[r2SCAN+rVV10] Bi3Te2S (space group P-3m1): B0 = 32 GPa
[r²SCAN] AmAg3Se3 (space group R-3, no. 148): average Bader volume of Ag = 20.7 Å³, average Bader volume of Am = 21.2 Å³, average Bader volume of Se = 28.7 Å³
[HSE06] weberite-type NbNd3O7 (space group Pnma, no. 62) (remark: 4f levels left out): calculated minimum direct band gap = 4.48 eV
[r²SCAN] Au7Sr2Ge (space group P-4m2, no. 115): plasma frequency ωp = 4.22 eV, square root of the mean-square Fermi velocity = 7.20 ×10⁵ m/s, figure of merit ρ0λ = 21.0 ×10⁻¹⁶ Ω m², minimum plasma frequency = 3.20 eV, largest principal value of ωp = 4.64 eV, ρλ product along the best axis = 17.4 ×10⁻¹⁶ Ω m²
[r²SCAN] TaV2WMo5 (space group Cmc21): nearest-neighbour V–W distance = 2.66 Å, nearest-neighbour V–Mo distance = 2.68 Å, Mo–Mo nearest-neighbor distance = 2.69 Å, nearest-neighbour W–Mo distance = 2.70 Å, nearest-neighbour Ta–V distance = 2.72 Å
[r2SCAN+U] NpLi2NaBr6 (space group R3, no. 146): electric field gradient Vzz at Na = 0.152 ×10²¹ V/m², sodium electric field gradient (EFG) asymmetry parameter = 0.00, absolute value of eQV_zz/h at the sodium nucleus = 0.382 MHz, highest Na NQR frequency = 0.191 MHz
[r²SCAN] ZnZrSb2 (space group Amm2, no. 38): absolute value of eQV_zz/h at the zinc nucleus = 10.1 MHz, highest Zn NQR frequency = 2.98 MHz
[r2SCAN+SOC] GaCo4Ti2Ge (space group R-3m, no. 166): magneto-crystalline anisotropy energy density K_MCA = -0.0052 MJ/m³, anisotropy energy E_ani = -0.0008 meV per magnetic atom, net spin magnetization = 0.36 T